DFT results

With GGA-PBEsol, we obtain for the band of the umbrella of CH3 bonded to Si (3 modes per cell) at the reacting site before the step O-SiMe3* + ZnEt2 → O-ZnEt* + SiMe3Et (earlier: SiMe3(NMe2) binds at O-H and loses NMe2 as HNMe2) on α-cristobalite SiO2(101) with 4.9 single silanols per nm² (1.6 nm² cell) (remark: such values missed their lab check in r2SCAN+rVV10) a harmonic band position averaged over modes with intensities as weights of 1216 cm⁻¹.